Simulation summary

| Crystal | Symmetry | Method | Result |
|---|---|---|---|
| MgCd3Zn2O6 | P3m1, No. 156 | PET-MAD-S 1.6 (machine-learned potential) | modulus of rigidity (Hill average) 24.13 GPa; isotropic Young's modulus in the Voigt–Reuss–Hill (VRH) scheme 67.69 GPa; elastic tensor component C11 145.2 GPa; elastic tensor component C12 92.57 GPa; elastic tensor component C13 98.29 GPa; elastic tensor component C33 186.1 GPa |
| CsVOCl4 | C2 | r2SCAN meta-GGA | a 11.29 Å; length of lattice vector b 5.295 Å; length of lattice vector c 7.016 Å; ρ 2.893 g/cm³; average distance from each atom to its closest neighbor 2.253 Å; β (conventional cell) 110.7 ° |